DFT results

* non-crystalline InGaZnO<sub>4</sub>, In atom (neighbours O at 2.08, 2.09, 2.10, 2.20 and 2.32 Å; nearest metal In at 3.10 Å; 2.28 Å from the defect) at an O vacancy (charge +1; the missing O was bonded to 1 In, 2 Ga and 1 Zn; nearest metals Ga at 1.8 Å, Zn at 2.1 Å, In at 2.3 Å, Ga at 2.3 Å and Ga at 3.4 Å): LAK on r2SCAN geometries (remark: a learned potential made the glass; it may ionize in a larger cell; this form is never the stable one in HSE06) s-projected atomic spin population (PAW sphere) 0.012 electrons, atomic p spin population (PAW sphere) 0.006 electrons, d component of the site-projected spin magnetisation (PAW sphere) 0.006 electrons